Ba2CuMgNi2F14 in P-1 was studied in r2SCAN+U, where its magnetic polarization J equals 0.046 T and its spin polarisation P(E_F) equals 100 %. Within r2SCAN+U, Zn2NiTeO6 in C2/c is found to have a magnetic polarization J of 0.21 T. Within DFT-r2SCAN, Ni9Zn2Ge in P4/mmm is found to have a magnetic polarization J of 0.30 T and a spin polarisation P(E_F) of -61 %. Na3CrNp3S8 in R-3m was studied in DFT-r2SCAN, where its magnetic polarization J equals 0.46 T and its spin polarisation P(E_F) equals 100 %. K2AcPuSe4 in P2/m was studied in r2SCAN+rVV10, where its magnetic polarization J equals 0.23 T. Ni3Co3S8 in R-3m was studied in DFT-r2SCAN, where its magnetic polarization J equals 0.13 T and its spin polarisation P(E_F) equals -43 %. Zr6OsCl15 in Im-3m was studied in r2SCAN+rVV10, where its magnetic polarization J equals 0.021 T and its spin polarisation P(E_F) equals -84 %. Li6Zr6HCl18 in P1 was studied in DFT-r2SCAN, where its magnetic polarization J equals 0.018 T.